Calculated properties

According to PBE+D3(BJ), vanadium replacing tantalum in WTaSSe3 (P3m1, no. 156) (1 in 4) has a unit-cell edge length a of 3.302 Å, a unit-cell edge length c of 12.53 Å, an average distance from the dopant site to its 6 nearest neighbors of 2.514 Å and a lattice volume change on a per-atom basis of -1.134 %.